DFT results

PET-OMat-S (machine-learned potential) gives CoNi4Si10 (Immm) a bulk elastic modulus of 144 GPa.
DFT-PBEsol predicts that Ga3PAsSb (P3m1) has a bulk elastic modulus of 65 GPa.
DFT (r2SCAN) gives TaMo (Cmmm, No. 65) a bulk elastic modulus of 236 GPa.
DFT-PBEsol gives InMo3 (Fm-3m, No. 225) a bulk elastic modulus of 222 GPa.
GFN1-xTB (tight binding) predicts that Ga2AlP3 (I-4m2, No. 119) has a bulk elastic modulus of 70 GPa.
DFT-PBEsol predicts that beta-Sn3N4 (P63/m) has a bulk elastic modulus of 114 GPa. As measured, Sn3N4 (γ, spinel, Fd-3m) has a bulk modulus of 149 GPa (equation of state).
DFT-PBEsol gives ordered ZnS0.75Te0.25 (P3m1, No. 156) a bulk elastic modulus of 68 GPa.
DFT (LDA) gives In2CN (R-3m) a bulk elastic modulus of 156 GPa.
PET-MAD-S 1.6+D3(BJ) (machine-learned potential) gives PbSi4C5 (I-4m2, No. 119) a bulk elastic modulus of 191 GPa.
SevenNet-0 (machine-learned potential) predicts that GaSb-I has a bulk elastic modulus of 41 GPa. When it is measured, the bulk modulus is 56.14 GPa (298 K, isothermal).
MACE-MPA-0 (machine-learned potential) gives Ti3Cu2Ag (Pmmn, No. 59) a bulk elastic modulus of 125 GPa.
PET-OMat-S (machine-learned potential) gives NbMoCo6 (P-6m2, No. 187) a bulk elastic modulus of 223 GPa.
PET-OMat-S (machine-learned potential) predicts that PdAgCoIn (P3m1, No. 156) has a bulk elastic modulus of 102 GPa.
PET-OMat-S (machine-learned potential) predicts that Ir2GeSi (P21) has a bulk elastic modulus of 210 GPa.
DFT-PBEsol gives BaSnTi2O6 (Amm2, No. 38) a bulk elastic modulus of 77 GPa.
SevenNet-0 (machine-learned potential) gives ordered Cd0.5Hg0.5Se0.5Te0.5 (P3m1, No. 156) a bulk elastic modulus of 37 GPa.
DFT-PBEsol gives ordered Sc0.5In0.5N (R-3m, No. 166) a bulk elastic modulus of 191 GPa.
DFT-PBE predicts that SnSi2 (Imm2, No. 44) has a bulk elastic modulus of 65 GPa.
DFT-PBEsol gives GaAl2As3 (P3m1) a bulk elastic modulus of 71 GPa.
DFT-PBE gives MoNi (P4/mmm) a bulk elastic modulus of 235 GPa.
PET-OMat-S+D3(BJ) (machine-learned potential) predicts that InGa2Al3Sb6 (Pm, No. 6) has a bulk elastic modulus of 50 GPa.
PET-MAD-S 1.6 (machine-learned potential) predicts that PbZnSSe (P3m1, No. 156) has a bulk elastic modulus of 21 GPa.
DFT-PBEsol predicts that ordered PbZr0.5Ti0.5O3 (P4/mmm, No. 123) has a bulk elastic modulus of 179 GPa. In the lab, PbZr0.5Ti0.5O3 (alloy) shows a bulk modulus of 76 GPa (ceramic, sample possibly porous).
DFT (r2SCAN) predicts that ordered CdS0.5Se0.5 (P3m1, No. 156) has a bulk elastic modulus of 56 GPa.